Simulation summary

Formula  Functional  Remark  Result
TiN(001) bonded to TaN-terminated ε-Fe2N-structured Ta$_{2}$N(11−21)  r²SCAN+rVV10  -  interface separation energy 3.39 J/m^2; adhesion energy W$_{ad}$ (capped at twice the metal's surface energy) 3.39 J/m^2; Young–Dupré contact angle 25.6 deg; metal–substrate distance 2.07 Å
P-3m1 PtS2(0001) on I-42d AgAlSe2(101)  r²SCAN+rVV10  -  work of separation per unit area 0.276 J/m^2; minimum distance across the interface d$_{min}$ 2.58 Å; dipole-induced potential shift at the interface -0.217 eV
Amm2 BaTiO3(100) on I4/mcm SrS2(112)  r²SCAN+rVV10  -  work of separation per unit area 1.13 J/m^2; minimum distance across the interface d$_{min}$ 2.46 Å; dipole-induced potential shift at the interface -0.0102 eV
fcc Ag(100)/cubic MgRh$_{2}$O$_{4}$(100) interface  r²SCAN+rVV10  this method failed a lab check: work of separation  work of separation per unit area 1.48 J/m^2
tetragonal Zn$_{3}$P$_{2}$(001)/tetragonal Pb$_{2}$ZrTiO$_{6}$(110) [perovskite (100)] interface  r²SCAN+rVV10  -  work of separation per unit area 0.719 J/m^2; minimum distance across the interface d$_{min}$ 2.02 Å; dipole-induced potential shift at the interface 0.0742 eV
orthorhombic Nb$_{3}$B$_{4}$(101)/body-centered tetragonal In(001) interface  r²SCAN+rVV10  -  work of separation per unit area 2.47 J/m^2; minimum distance across the interface d$_{min}$ 2.41 Å; interfacial contact potential -0.00866 eV
rhombohedral AlF$_{3}$(01-12)/hexagonal ZnO(10-10) interface  r²SCAN+rVV10  -  work of separation per unit area 0.961 J/m^2; minimum distance across the interface d$_{min}$ 1.93 Å; dipole-induced potential shift at the interface 1.77 eV
hexagonal BaAg$_{5}$(11-21)/β-W(110) interface  r²SCAN+rVV10  -  work of separation per unit area 2.69 J/m^2; minimum distance across the interface d$_{min}$ 2.66 Å; interfacial contact potential -1.43 eV
P212121 KAs(001) on R-3m NaLuS2(0001)  r²SCAN+rVV10  -  work of separation per unit area 0.658 J/m^2; minimum distance across the interface d$_{min}$ 2.71 Å; dipole-induced potential shift at the interface 0.555 eV
hexagonal WC(10-10)/hexagonal NaO(10-10) interface  r²SCAN+rVV10  this method failed a lab check: work of separation  work of separation per unit area 1.13 J/m^2
delafossite PtCoO$_{2}$(0001)/hexagonal WC(10-10) interface  r²SCAN+rVV10  -  work of separation per unit area 6.37 J/m^2; minimum distance across the interface d$_{min}$ 1.98 Å; interfacial contact potential -0.187 eV
Pnna SnWO4(100) on P21 HfZrO4(10-2) [ferroelectric hafnia (210)], fit 4  r²SCAN+rVV10  -  work of separation per unit area 1.36 J/m^2; minimum distance across the interface d$_{min}$ 2.09 Å; dipole-induced potential shift at the interface 1.14 eV
fcc Pt(110)/proustite Ag$_{3}$AsS$_{3}$(11-20) interface  r²SCAN+rVV10  this method failed a lab check: work of separation  work of separation per unit area 2.13 J/m^2
trigonal Nd$_{2}$O$_{2}$S(0001)/cubic CeO$_{2}$(111) interface  r²SCAN+rVV10  -  work of separation per unit area 2.08 J/m^2; minimum distance across the interface d$_{min}$ 2.37 Å; dipole-induced potential shift at the interface -0.541 eV
bcc Mo(110)/monoclinic ScTaO$_{4}$(110) interface, fit 3  r²SCAN+rVV10  this method failed a lab check: work of separation  work of separation per unit area 1.43 J/m^2
hexagonal V$_{2}$AlC(0001)/orthorhombic TlI(010) interface  r²SCAN+rVV10  this method failed a lab check: work of separation  work of separation per unit area 1.55 J/m^2
I41/amd Sn(101) on Fm-3m NbN(100), fit 2  r²SCAN+rVV10  -  work of separation per unit area 1.25 J/m^2; minimum distance across the interface d$_{min}$ 2.94 Å; interfacial contact potential 1.22 eV
cubic ZrIr$_{3}$(100)/B2 VTc(110) interface  r²SCAN+rVV10  -  work of separation per unit area 5.88 J/m^2; minimum distance across the interface d$_{min}$ 2.36 Å; interfacial contact potential 0.291 eV
cubic Rb$_{2}$TeCl$_{6}$(111)/hexagonal Li$_{3}$P(0001) interface  r²SCAN+rVV10  -  work of separation per unit area 0.412 J/m^2; minimum distance across the interface d$_{min}$ 2.42 Å; dipole-induced potential shift at the interface 0.600 eV
cubic ZrC(100)/hexagonal NbSi$_{2}$(10-10) interface  r²SCAN+rVV10  -  work of separation per unit area 2.54 J/m^2; minimum distance across the interface d$_{min}$ 1.93 Å; interfacial contact potential 0.371 eV
I4/mmm In(110) on P63/mmc Ho(10-11), fit 3  r²SCAN+rVV10  -  work of separation per unit area 2.48 J/m^2; minimum distance across the interface d$_{min}$ 3.21 Å; interfacial contact potential 0.838 eV
P63/mmc Mg(0001) on I4/mcm Mo5Ge3(101)  r²SCAN+rVV10  -  work of separation per unit area 2.22 J/m^2; minimum distance across the interface d$_{min}$ 2.62 Å; interfacial contact potential -0.610 eV
bcc Ta(100)/cubic ZrC(100) interface  r²SCAN+rVV10  -  work of separation per unit area 4.85 J/m^2; minimum distance across the interface d$_{min}$ 2.12 Å; interfacial contact potential -0.118 eV
P63/mmc Li3P(0001) on Pmn21 Cu2CdGeS4(010)  r²SCAN+rVV10  -  work of separation per unit area 0.681 J/m^2; minimum distance across the interface d$_{min}$ 2.12 Å; dipole-induced potential shift at the interface -1.89 eV